Simulation summary

formula, space group, functional, formation enthalpy [eV atom⁻¹]
Cs₂K₂Mg₄SbAs₃, "I4mm, no. 107", PET-MAD-S 1.6 (machine-learned potential), -0.8